Calculated properties

* CaCdO$_2$ (#166): HSE06 electron effective mass m* 0.31 m0
* Y4Cu4O4SSe3 (P4mm): r2SCAN electron effective mass m* 0.30 m0
* BeZn$_5$O$_6$ (#157): PBEsol electron effective mass m* 0.22 m0
* CsLiCdO$_2$ (#156): WC electron effective mass m* 0.26 m0